A surface W atom (bonded to 10 W, and to F and Cl of the adsorbate; 0.1 Å above the adsorbate-free surface's top heavy atom) beside reacted ClF3 (split into Cl (on W) and 3 × F (on W)) on bare W(110) (coverage 0.88 per nm²) was studied in r2SCAN ΔSCF on r2SCAN+rVV10 geometries (remark: its lab check passed, but had no case like this; other products may be lower), where its W 4f7/2 core-electron binding energy (CEBE) from EF on a scale anchored to one measured line equals 31.42 eV, its ΔEB(W 4f7/2) relative to the substrate line equals 0.03 eV, its W 4f7/2 initial-state shift vs. the substrate line equals 0.29 eV and its core-hole screening contribution to the W 4f7/2 BE shift relative to the substrate signal equals -0.26 eV.